DFT results

Task: estimate the r2SCAN+rVV10 result for O adsorbed on clean Rh(111), coverage 4.0 nm⁻² (surface unit cell of 0.75 nm²) (remark: from a provisional projection; r2SCAN+rVV10's magnetism here may be an artefact).
Answer: average back-bond ICOHP to Rh before surface modification (bonds that stay intact, surface Rh that receives 1 added O) -1.27 eV and ⟨ICOHP⟩ of intact Rh–Rh backbonds, after modification, surface Rh with 1 added O -1.14 eV

Q: What does rev-vdW-DF2 give for the surface step SiClN(C(CH3)(NCH(CH3)2))(CH(CH3)2)* → Cl* + SiN(C(CH3)(NCH(CH3)2))(CH(CH3)2)* on Ni/Si-terminated NiSi (010) (cell setting b < a < c)?
A: The length of the breaking Si-Cl bond in the transition state is 2.48 Å, the transition-state imaginary-mode wavenumber with immobile slab atoms, sign dropped is 66 1/cm, the Bader charge on the adsorbate in the transition state (net) is -1.31 e and the zero-point energy correction to the forward activation energy is -0.05 eV.

Task: estimate the DFT (r2SCAN) result for substitutional N on the Si site at the Si-core 90° Shockley partial in the basal plane of silicon carbide (P63mc) (4H polytype, Burgers vector 1/3⟨1-100⟩, line along ⟨11-20⟩, glide plane (0001), core structure: glide set, with the double-period reconstruction, one defect per 12.3 Å of line).
Answer: d_min(N–X) in bulk, X = any neighboring atom, charge state +1 1.67 Å and Löwdin charge of N in the bulk, charge state +1 0.05 e

Q: What does HSE06-D3(BJ)//r2SCAN+rVV10 give for the reaction Cu* + Cl* + Hdmae(g) → Cu vacancy + Cu(dmae)(g) + HCl(g) (dmae = 2-dimethylaminoethoxide) at a top Cu atom (originally bonded to 3 Cl) on CuCl(110) (surface unit cell of 1.60 nm²) (remark: r2SCAN+rVV10 missed its lab check on which materials etch; the whole slab distorted, so it may not be the real surface)?
A: The ΔE_rxn per atom removed (overall reaction) is 3.93 eV.

Task: estimate the RPBE result for Ge diffusion along the Σ7 (21-30)[0001] symmetric tilt grain boundary in hcp Ru (remark: the same calculation in r2SCAN missed its lab check; may depend on the cell's width).
Answer: minimum activation energy over directions, referenced to bulk diffusion -2.01 eV and effective boundary activation energy with segregation, Q_gb + E_seg, minus the bulk activation energy (lowest-Q direction) -3.15 eV

Task: estimate the LC-ωPBE-D3(BJ)/SMD//B3LYP-D4 result for the aqueous reaction between SiF3(Ge(SiH3)3) and H2O yielding SiF3(OH) plus GeH(SiH3)3 (in pure water, 1 M undissociated molecules, continuum solvation only) (remark: checked against only a few measurements).
Answer: Gibbs free energy of reaction at 25 °C -82.8 kJ/mol

Task: estimate the HSE06 + transition-state theory with r2SCAN prefactors result for H_i defect in amorphous In-Ga-Mg oxide, cation ratio In:Ga:Mg = 1:1:1 (number of atoms: 154, sample index: 4) (remark: a learned potential made the glass; the activation energy is too high, to judge by measurements on In-Ga-Zn oxides).
Answer: E_a from an Arrhenius fit of the defect diffusivity over 100–400 °C, charge state +1 1.43 eV and common logarithm of the pre-exponential diffusion constant D₀ in cm² s⁻¹, charge state +1, 100 to 400 °C -0.5

Q: What does DFT (r2SCAN) give for a Si–Si defect pair (Si_In–Si_In) in bixbyite indium oxide (Ia-3) (charge state +2, C1 symmetry) (remark: further local modes may be missing)?
A: The ⟨d(Si–O)⟩ (4 neighbors, defect Si with the larger minimum Si–O distance) is 1.687 Å, the avg. Si–O separation (4 O neighbours, Si of the defect nearer to its closest O) is 1.684 Å and the total spin moment m_spin is 0 μB.

Q: What does hybrid DFT (HSE06) give for an O vacancy with added H near the Al2O3/GaN(0001) interface (amorphous Al2O3 on GaN(0001) (Ga face), interface no. 1, 1.1 Å from the interface into the Al2O3) (remark: one site in one model; a metastable level; includes a wider rearrangement of the stack; its depth differs with its charge; this method missed its lab check)?
A: The thermodynamic charge transition level ε(0/-1) referenced to the GaN valence band maximum is 2.92 eV.

Task: estimate the RPBE//r2SCAN+rVV10 result for the etch step *Ta + *OH + HF(g) + NH3(g) → *Ta-F + H2O(g) + NH3(g) (HF turning OH into H2O, with NH3 as the proton's relay) on noncrystalline Ta2O5 surface with 4.7 OH per 100 Å² (at a site with one Ta that starts bonded to O at 1.88, O at 1.89, O at 1.90, O at 1.91 and O at 2.05 Å, 1.27 nm² cell) (remark: not checked against measurements; a better way to the gas may need less; one patch of a glass that a learned potential made; the surface is metastable, as it has a lower form).
Answer: ΔE_des for removal of both gas-phase products 0.71 eV

Task: estimate the RPBE//r2SCAN+rVV10 result for a neutral S atom on Si's site in clean Si(001) 2×1 surface terminated by two atomic layers of Ge (surface cell area 2.36 nm²) (remark: r2SCAN+rVV10 missed its lab check; may include the trapping of the dopant's carrier).
Answer: segregation energy from layer 9 to layer 3 (between dimer rows), negative if favorable -0.66 eV, E(layer 3, under a dimer row) − E(layer 9) -1.40 eV and E_seg(9→4), inter-row site, negative = favourable -0.22 eV

Q: What does HISS give for a Si–Si defect pair (Si_Hf–Si_Hf) in monoclinic hafnium oxide (P21/c) (total magnetic moment 0 μB for q = -2 and 1 μB for q = -3, metastable configuration at q = -2) (remark: one charge is never the lowest (negative U); the pair isn't bound at some charges; this method missed its lab check)?
A: The (2−/3−) charge transition level above the VBM is 6.23 eV and the (2−/3−) charge transition level below the CBM is 0.35 eV.

Task: estimate the LAK ΔSCF on r2SCAN geometries result for a Zn atom (neighbours O at 1.94, 1.95 and 2.01 Å; H at 1.61 Å; nearest metal Zn at 2.93 Å; 1.61 Å from the defect) at interstitial H (charge -1; as H on metal; nearest metals Zn at 1.6 Å, Ga at 1.7 Å, Ga at 3.1 Å, Zn at 3.2 Å and Zn at 3.4 Å) in amorphous Ga-Zn-O with Ga:Zn = 1:5 (remark: not checked against measurements; a learned potential made the glass; usually not the lowest form at this charge; without the cell's charged background, about 0.2 eV higher per unit of positive charge).
Answer: Zn 2p BE shift vs. mean Zn BE of the defect-free film -0.02 eV

Task: estimate the r2SCAN with a full core hole result for an O atom (neighbours Ga at 1.89 Å (which has 4 O), Ga at 1.93 Å (4 O), Ga at 2.07 Å (4 O); 3.15 Å from the defect) at an O vacancy (charge +2; the missing O was bonded to 2 Ga and 2 Zn; nearest metals Ga at 2.2 Å, Ga at 2.4 Å, Zn at 2.5 Å, Zn at 2.8 Å and Ga at 3.4 Å) in amorphous Ga-Zn-O with Ga:Zn = 5:1 (remark: such values missed their lab check; a learned potential made the glass).
Answer: O K-edge XAS onset shift vs. the same atom in the defect-free structure 0.12 eV and O K-edge NEXAFS centroid shift referenced to the same atom without the defect 0.15 eV

Q: What does LAK on r2SCAN geometries give for wurtzite CdSe (P63mc) with Cl on 1.39% of the Se sites (2.4×10²⁰ cm⁻³) (periodic array of neutral dopants, at the undoped r2SCAN+rVV10 lattice, no spin-orbit coupling) (remark: the same calculation in HSE06 missed its lab check)?
A: The calculated shift in bandgap energy from the undoped to the doped crystal (host-like band edges) is -0.018 eV.

Task: estimate the rev-vdW-DF2 result for Al(N(CH3)2)(C2H5)(ads) → Al(C2H5)(ads) + N(CH3)2(ads) on D0₂₃ ZrAl3(110) (Al-terminated) (remark: this method puts whole depositions too far uphill).
Answer: reaction energy with each species adsorbed separately -0.08 eV